Crystal; Symmetry; System; Method; Remark; Result
wurtzite gallium nitride; -; O–vacancy complex (O_N–Va_N), spin state with total moment 0 μB for defect charge +2 and 1 μB for defect charge +1, metastable form of the defect at charge +2; HISS; "the pair isn't bound at some charges; this method missed its lab check"; "transition level ε(+2/+1) measured from the VBM 2.95 eV; transition level ε(+2/+1) measured down from the CBM 1.10 eV"
hexagonal La2O3; P-3m1; Hf on La's site next to interstitial O, in its lowest form at each charge; DFT (r2SCAN); not checked against measurements; "transition level ε(+1/−1) measured from the VBM 1.09 eV; rate of change with pressure of E_T − E_V for the (+1/-1) level 11 meV/GPa; pressure coefficient of the (+1/-1) transition level relative to the conduction band, as depth below the CBM -9 meV/GPa"
hafnon (hafnium silicate); -; F–Y complex (F_O–Y_Hf), lowest formation energy configuration for each q; HSEsol; "one charge would lose its carrier to a band; not checked against measurements"; "transition level ε(+1/0) measured from the VBM -0.02 eV; rate of change with pressure of E_T − E_V for the (+1/0) level -6 meV/GPa; pressure coefficient of the (+1/0) transition level relative to the conduction band, as depth below the CBM 29 meV/GPa"
baddeleyite-type hafnia; -; Lu–Nb complex (Lu_Hf–Nb_Hf), lowest formation energy configuration for each q; DD-r2SCAN; "its two charges lie on unlike sites or axes; not checked against measurements"; "transition level ε(0/−1) measured from the VBM 4.42 eV; rate of change with pressure of E_T − E_V for the (0/-1) level 21 meV/GPa; pressure coefficient of the (0/-1) transition level relative to the conduction band, as depth below the CBM -14 meV/GPa"
anatase titanium dioxide; I4_1/amd, No. 141; substitutional Mg impurity at the Ti site (Mg_Ti), μ_tot(q = +2) = 2 μB, μ_tot(q = +1) = 1 μB; hybrid DFT (HSE06); "the same atoms are lower as another defect; the host itself traps this carrier about as well"; "transition level ε(+2/+1) measured from the VBM 0.59 eV; transition level ε(+2/+1) measured down from the CBM 3.08 eV"
wurtzite BeO; P63mc; Ag on Be's site; hybrid DFT (HSE06); "less sure for a partly filled d or f shell; the host's gap may be too narrow"; "transition level ε(+1/0) measured from the VBM 1.64 eV; transition level ε(+1/0) measured down from the CBM 7.92 eV; transition level ε(0/−1) measured from the VBM 2.84 eV; transition level ε(0/−1) measured down from the CBM 6.73 eV; transition level ε(−1/−3) measured from the VBM 8.98 eV; transition level ε(−1/−3) measured down from the CBM 0.58 eV"
alpha-aluminum oxide; R-3c, No. 167; Hf–H complex (Hf_Al–H_i), μ_tot(q = 0) = 0 μB, μ_tot(q = -1) = 1 μB; hybrid DFT (HSE06); -; "transition level ε(0/−1) measured from the VBM 7.54 eV; transition level ε(0/−1) measured down from the CBM 0.58 eV"
rutile GeO2; P42/mnm; Co on Ge's site, net spin 2 μB at charge -1 and 3 μB at charge -2, in a metastable form at charge -1; HISS; "a lower electronic state was found; this method missed its lab check"; "transition level ε(−1/−2) measured from the VBM 3.08 eV; transition level ε(−1/−2) measured down from the CBM 1.96 eV"
ordered Mg0.25Zn0.75Se; P-43m, No. 215; substitutional Zr impurity at the Mg site (Zr_Mg), alloy with an ordered atomic arrangement; G0W0 from r2SCAN + r2SCAN relaxation energies; "less sure for a partly filled d or f shell; the host's gap may be too narrow; not converged with the cell's size; not checked against measurements"; transition level ε(+2/+1) measured from the VBM 1.90 eV
vanadium on Mo's site beside O on Te's site in free-standing monolayer 2H-MoTe2; -; -; hybrid DFT (HSE06); such values missed their lab check; "transition level ε(+1/0) measured from the VBM -0.11 eV; transition level ε(+1/0) measured down from the CBM 1.68 eV; defect level ε(+1/0) with respect to the vacuum level -5.33 eV; transition level ε(0/−1) measured from the VBM 0.68 eV; transition level ε(0/−1) measured down from the CBM 0.89 eV; defect level ε(0/-1) with respect to the vacuum level -4.53 eV"
interstitial O in amorphous InGaZnO4 of low density (5.24 g/cm³); -; at a site where it rests at charge 0 as a peroxide ion, with O bonded to Ga at 1.91 Å, Ga at 1.95 Å, and O bonded to In at 2.17 Å; DFT (r2SCAN); "a learned potential made the glass; not checked against measurements, and a related check on crystals missed; one site in one model"; transition level ε(0/−2) measured from the VBM 0.56 eV
zinc-blende AlAs; F-43m; interstitial Mn; hybrid DFT (HSE06); "a lower state may be missing; less sure for a partly filled d or f shell; this method missed its lab check"; "transition level ε(+2/+1) measured from the VBM 1.45 eV; transition level ε(+2/+1) measured down from the CBM 0.64 eV; transition level ε(+1/0) measured from the VBM 1.95 eV; transition level ε(+1/0) measured down from the CBM 0.14 eV"
ordered AlSb0.75As0.25; P-43m, No. 215; substitutional Na impurity at the Al site (Na_Al), alloy with an ordered atomic arrangement; DD-RSH-CAM; "not converged with the cell's size; spin-orbit coupling matters here, and is left out"; "transition level ε(0/−1) measured from the VBM 0.32 eV; transition level ε(0/−1) measured down from the CBM 1.16 eV"
cubic diamond (carbon); -; O–vacancy complex (O_C–Va_C), μ_tot(q = +1) = 1 μB, μ_tot(q = 0) = 2 μB; DD-r2SCAN; may be a broken-symmetry spin state; "transition level ε(+1/0) measured from the VBM 1.91 eV; transition level ε(+1/0) measured down from the CBM 3.68 eV"
beta-gallium(III) oxide; -; Ti–vacancy complex (Ti_Ga–Va_Ga), lowest formation energy configuration for each q; DFT (r2SCAN); "the spin is unsure; one charge would lose its carrier to a band; not checked against measurements"; "transition level ε(+1/0) measured from the VBM -0.08 eV; rate of change with pressure of E_T − E_V for the (+1/0) level -18 meV/GPa; pressure coefficient of the (+1/0) transition level relative to the conduction band, as depth below the CBM 63 meV/GPa"
wurtzite ZnO; P63mc; Ag on Zn's site next to interstitial Li, in its lowest form at each charge; DFT (r2SCAN); not checked against measurements; "transition level ε(+1/0) measured from the VBM 0.06 eV; rate of change with pressure of E_T − E_V for the (+1/0) level -4 meV/GPa; pressure coefficient of the (+1/0) transition level relative to the conduction band, as depth below the CBM 14 meV/GPa"
α-quartz silica; -; Al–C complex (Al_Si–C_Si), lowest formation energy configuration for each q; DD-r2SCAN; not checked against measurements; "transition level ε(0/−1) measured from the VBM 3.89 eV; rate of change with pressure of E_T − E_V for the (0/-1) level -114 meV/GPa; pressure coefficient of the (0/-1) transition level relative to the conduction band, as depth below the CBM 243 meV/GPa"
Si2CN4; Aea2; vanadium (V, which isn't a vacancy) on C's site; hybrid DFT (HSE06); "less sure for a partly filled d or f shell; the carriers may be the host's own; a charge may not be stable; the host's gap may be too narrow; this method missed its lab check"; "transition level ε(−2/−3) measured from the VBM 5.36 eV; transition level ε(−2/−3) measured down from the CBM 0.42 eV"
tetragonal BTO; P4mm, No. 99; substitutional Bi impurity at the Ba site (Bi_Ba); DD-RSH-CAM + a hydrogenic model with r2SCAN's band mass; "the perfect host is probably unstable at 0 K; spin-orbit coupling matters here, and is left out"; "transition level ε(+1/0) measured from the VBM 4.31 eV; transition level ε(+1/0) measured down from the CBM 0.00 eV"
2H-tungsten disulfide; P6_3/mmc, No. 194; substitutional Sr impurity at the W site (Sr_W); hybrid DFT (HSE06); "not converged with the cell's size; a lower state may be missing"; transition level ε(0/−1) measured from the VBM 0.04 eV
ZrSiO4; I41/amd; Al on Si's site next to interstitial H, in its lowest form at each charge; HSEsol; "the pair may not be bound; not checked against measurements"; "transition level ε(0/−2) measured from the VBM 5.29 eV; rate of change with pressure of E_T − E_V for the (0/-2) level 10 meV/GPa; pressure coefficient of the (0/-2) transition level relative to the conduction band, as depth below the CBM 15 meV/GPa"
ordered Mg0.5Zn0.5O; Pmc2_1, No. 26; substitutional Rh impurity at the Mg site (Rh_Mg), alloy with an ordered atomic arrangement; r2SCAN with HSE06 band edges; "less sure for a partly filled d or f shell; an unsure finite-size correction; the host's gap may be too narrow"; "transition level ε(+3/+2) measured from the VBM 0.59 eV; transition level ε(+3/+2) measured down from the CBM 3.27 eV"
zinc blende indium phosphide; F-43m, No. 216; substitutional Cu impurity at the In site (Cu_In); DD-RSH-CAM; "less sure for a partly filled d or f shell; a charge may not be stable; this method missed its lab check"; "transition level ε(−1/−2) measured from the VBM 1.17 eV; transition level ε(−1/−2) measured down from the CBM 0.28 eV"
m-zirconium dioxide; -; Ta at an interstitial site (Ta_i); r2SCAN with HSE06 band edges; "a lower state may be missing; spin-orbit coupling matters here, and is left out; less sure for a partly filled d or f shell; the host's gap may be too narrow"; "transition level ε(0/−1) measured from the VBM 4.62 eV; transition level ε(0/−1) measured down from the CBM 0.59 eV"
rutile tin dioxide; -; substitutional Zn impurity at the Sn site (Zn_Sn), μ_tot(q = -1) = 1 μB, μ_tot(q = -2) = 0 μB; DD-r2SCAN; -; "transition level ε(−1/−2) measured from the VBM 1.92 eV; transition level ε(−1/−2) measured down from the CBM 2.07 eV"
vanadium on Zr's site in free-standing monolayer ZrNCl (β); -; -; rev-vdW-DF2; such values missed their lab check; "transition level ε(+1/0) measured from the VBM 1.41 eV; transition level ε(+1/0) measured down from the CBM 0.51 eV; defect level ε(+1/0) with respect to the vacuum level -5.47 eV; transition level ε(0/−1) measured from the VBM 1.99 eV; transition level ε(0/−1) measured down from the CBM -0.07 eV; defect level ε(0/-1) with respect to the vacuum level -4.89 eV"
zinc orthostannate (Zn2SnO4); P4_122, No. 91; substitutional P impurity at the Sn site (P_Sn); r2SCAN with HSE06 band edges + a hydrogenic model with r2SCAN's band mass; "the host's gap may be too narrow; this method missed its lab check"; "transition level ε(+1/0) measured from the VBM 3.24 eV; transition level ε(+1/0) measured down from the CBM 0.03 eV"
4H-SiC; P63mc; Be on Si's site next to Sc on Si's site, in its lowest form at each charge; HSEsol; "its two charges lie on unlike sites or axes; not checked against measurements"; "transition level ε(−1/−2) measured from the VBM 1.36 eV; rate of change with pressure of E_T − E_V for the (-1/-2) level 27 meV/GPa; pressure coefficient of the (-1/-2) transition level relative to the conduction band, as depth below the CBM -25 meV/GPa"
ordered In0.125Al0.875N; Cm, No. 8; substitutional Pb impurity at the Al site (Pb_Al), chemically ordered alloy, 2a site, 4 N neighbors, mean bond length 1.91 Å; r2SCAN with HSE06 band edges; "spin-orbit coupling matters here, and is left out; the host's gap may be too narrow; this method missed its lab check"; "transition level ε(+1/0) measured from the VBM 2.95 eV; transition level ε(+1/0) measured down from the CBM 1.58 eV; transition level ε(0/−1) measured from the VBM 3.29 eV; transition level ε(0/−1) measured down from the CBM 1.24 eV"
tetragonal PbTiO3; P4mm; Ce on Pb's site; hybrid DFT (HSE06); "less sure for a partly filled d or f shell; the host's gap is unsure; not checked against measurements"; "transition level ε(+2/+1) measured from the VBM 0.86 eV; transition level ε(+2/+1) measured down from the CBM 2.26 eV"
stibnite antimony sulfide; Pnma, No. 62; substitutional Zr impurity at the Sb site (Zr_Sb), substitutional on Wyckoff letter c (multiplicity 4), sulfur coordination number 5, mean neighbour distance 2.70 Å; r2SCAN+rVV10 with HSE06 band edges; "a lower state may be missing; less sure for a partly filled d or f shell; this method missed its lab check"; "transition level ε(+1/−1) measured from the VBM 1.40 eV; transition level ε(+1/−1) measured down from the CBM 0.43 eV"
GaAl3P4; P-43m; Hf on Ga's site, an ordered alloy; DD-RSH-CAM; "spin-orbit coupling matters here, and is left out; less sure for a partly filled d or f shell; this method missed its lab check"; "transition level ε(+1/0) measured from the VBM 2.05 eV; transition level ε(+1/0) measured down from the CBM 0.41 eV"